crystal, symmetry, system, method, remark, result
1T-HfTe2, P-3m1, "Se atom occupying a Te lattice site (Se_{Te}), 1/18 substitution", r²SCAN+SOC, -, density of states within about 0.4 eV of the Fermi energy 0.218 states/eV per atom
monoclinic wolframite-type CuWO4, -, "Y atom occupying a W lattice site (Y_{W}), 1/4 substitution", r²SCAN+rVV10, "not the ground state; doubtful: the moment doesn't fit the electron count, so bands are partly filled on this k-mesh", net spin magnetisation per cell 2.586 μB; maximum spin magnetic moment on a single atom 0.960 μB
trigonal Ba3 Bi1 O9 Rh2, P-3m1, "neutral Rh-site vacancy (V_{Rh}), 30-atom supercell", PBEsol, "doubtful: the moment doesn't fit the electron count, so bands are partly filled on this k-mesh", net spin magnetisation per cell 6.376 μB; maximum spin magnetic moment on a single atom 1.143 μB
cubic Cu1 Ga1 Hf1 Pd1 (110), F-43m, t_film = 6.6 Å, r²SCAN+SOC, -, surface energy per unit area 1.68 J m-2
hexagonal C2 S1 V4 Zn1 (11-20), P-6m2, t_film = 4.5 Å, r2SCAN, -, calculated E_gap 0.00 eV
rhombohedral Bi1 O3 Y1 (0001), R-3, t_film = 9.8 Å, PBEsol, -, ionization potential (IP) 6.23 eV
rhombohedral Mg1 O6 V2 Zr1, R3, -, BLYP, -, calculated largest spacing between adjacent energy levels near the Fermi level 0.520 eV; calculated occupied-unoccupied gap 0.000 eV
monoclinic ordered Cs0.5K1.5AuSb, Pm, "neutral antisite Au on the Cs sublattice (Au_{Cs}), pure-element reservoirs, 32-atom supercell", PBEsol, -, formation enthalpy 1.00 eV
orthorhombic Ba2 Cu1 O3 (100), Immm, t_film = 3.8 Å, PBEsol, -, calculated E_gap 0.00 eV
rhombohedral Cr1 V4 (10-11), R-3m, t_film = 6.9 Å, HSEsol, doubtful: it includes the strain energy of another functional's geometry, surface energy per unit area 3.19 J m-2
tetragonal Co4 Ru1 Zr5 (110), P4/mmm, t_film = 4.5 Å, PBEsol+SOC, -, WF 3.79 eV
monoclinic C7 Ge1 Si6 Sn2, Cm, "neutral antisite Ge on the Sn sublattice (Ge_{Sn}) (site 1 of 2), pure-element reservoirs, 32-atom supercell", HSE06, doubtful: it includes the strain energy of another functional's geometry, formation enthalpy -1.08 eV
orthorhombic Al2 Fe1 Mn1 (110), Cmcm, t_film = 4.1 Å, PBEsol, -, WF 4.56 eV
monoclinic Br4 Ca1 K2 (100), C2/m, t_film = 18.3 Å, r2SCAN, -, ionization potential (IP) 6.24 eV
trigonal ordered Na0.5Li0.5BeP (11-20), P-3m1, t_film = 7.3 Å, HSE06, -, calculated E_gap 2.21 eV
D03 Fe3Si, -, "Pt atom occupying a Si lattice site (Pt_{Si}), 1/8 substitution", r2SCAN, -, cell parameter a 5.667 Å; ⟨d⟩ from the doped site to its 8 NNs 2.515 Å; volume change per atom 2.475 %
orthorhombic Cu2 Hg1 S2 Se2 Sn1, Fmm2, -, B3PW91, -, calculated E_gap 0.85 eV
cubic Co2 Ta1, Fd-3m, "W atom occupying a Ta lattice site (W_{Ta}), 1/8 substitution", PBEsol, -, density of states within about 0.4 eV of the Fermi energy 1.425 states/eV per atom; spin polarization near the Fermi level -9.81 %; maximum spin magnetic moment on a single atom 0.318 μB
triclinic As1 Pd3, P1, "neutral As-site vacancy (V_{As}), 32-atom supercell", PBEsol, -, density of states within about 0.4 eV of the Fermi energy 0.536 states/eV per atom
monoclinic N1 Sb1 Se1, P2_1/c, -, TASK, doubtful, electron band mass 0.66 m_e
hexagonal C1 N2 V1 W2 (11-20), P-6m2, t_film = 4.3 Å, optB88-vdW, -, density of states within about 0.2 eV of the Fermi energy 0.837 states/eV per atom
Mo4GaGeC2, P-6m2, -, HSE06, doubtful: it includes the strain energy of another functional's geometry, formation enthalpy -0.11 eV/atom
tetragonal Ag1 Cu2, I4/mmm, -, MACE-MPA-0 (machine-learned potential), -, formation enthalpy 0.08 eV/atom
cubic Al3 Fe2 Si1, Fd-3m, "In atom occupying a Fe lattice site (In_{Fe}), 1/8 substitution", rMS-RPBEl, "doubtful: the average over energy may be far from the value at the Fermi level itself, and can even change the other way", density of states within about 0.4 eV of the Fermi energy 0.487 states/eV per atom
tetragonal Bi2 Eu3 F4 S4, I4/mmm, "sheet, 2-layer slab", r²SCAN+D3(BJ), -, cleavage energy 0.69 J m-2
monoclinic Ge1 Si5, P2_1/m, -, BEEF-vdW, -, calculated smallest direct gap 0.868 eV
hexagonal Al1 Cu3 (0001), P6_3/mmc, t_film = 8.4 Å, WC, doubtful, density of states within about 0.2 eV of the Fermi energy 0.394 states/eV per atom
trigonal H6 Li1 Na1 Si1, P312, "neutral antisite Li on the Si sublattice (Li_{Si}), 72-atom supercell", mBJ, doubtful, net spin magnetisation per cell 0.456 μB; maximum spin magnetic moment on a single atom 0.010 μB
triclinic As1 N2 Ni4 Sb3 Sr4, P1, -, WC, doubtful: it includes the strain energy of another functional's geometry, formation enthalpy -0.67 eV/atom
LaZrSbO6, P312, -, PBEsol, -, average volume per atom 14.4 Å³ per atom
orthorhombic Ge2 Pb1 Sr2 (100), Cmmm, t_film = 6.0 Å, rev-vdW-DF2, -, density of states within about 0.2 eV of the Fermi energy 0.853 states/eV per atom
Ni2Cu3Al4In, Cm, -, MACE-MPA-0 (machine-learned potential), -, K_0 118 GPa